Simulation summary

atom of iodine bound to the silicon-terminated (110) face of Mo3Si already covered with 8.9 chlorine atoms per square nanometer, 1.35 nm² cell | rev-vdW-DF2 (remark: the layer rearranges into a higher form than its reference, and a lower one may exist) | closest I(ads)–Si(surf) contact: 2.52 Å | closest I(ads)–Mo(surf) contact: 2.92 Å
atomic I adsorbed on Si-terminated CoSi2(111) precovered with 3.4 acac per nm², 1.49 nm² cell, acac: acetylacetonate | rev-vdW-DF2 (remark: the surface itself rearranges; the layer has a lower arrangement that the search missed) | closest I(ads)–Si(surf) contact: 2.68 Å